Within LAK on r2SCAN geometries, AlSb (F-43m) with Ge on 1.56% of the Sb sites (2.7×10²⁰ cm⁻³) (periodic array of neutral dopants, at the undoped r2SCAN+rVV10 lattice, no spin-orbit coupling) (remark: not checked against measurements) is found to have an E_VBM − E_F (pristine host, rigid bands, equal hole concentration) of 0.115 eV and a rigid-band density of states at the Fermi level of the undoped host at the same hole concentration of 3.6e+21 per eV per cm³.

2H-MoTe2 (P63/mmc) substitutionally doped with antimony to 5.4×10²⁰ cm⁻³ (2.08% of the tellurium sites) (layered crystal in bulk form, neutral dopant superlattice, r2SCAN+rVV10 cell parameters of the undoped host, SOC excluded) was studied in HSE06 on r2SCAN+rVV10 geometries (remark: not checked against measurements; the sampled k-points may miss some valleys), where its hole Fermi energy (E_v − E_F) with the acceptors replaced by host atoms and their holes compensated by jellium equals 0.146 eV.

Zn-doped GaSb (F-43m, 6.25% of Ga sites substituted, 1.1×10²¹ cm⁻³) (ordered doping with neutral centers, lattice parameters constrained to undoped r2SCAN+rVV10 values, excluding spin-orbit coupling) was studied in HSE06 on r2SCAN geometries (remark: not checked against measurements), where its hole Fermi energy (E_v − E_F) with the acceptors replaced by host atoms and their holes compensated by jellium equals 0.388 eV.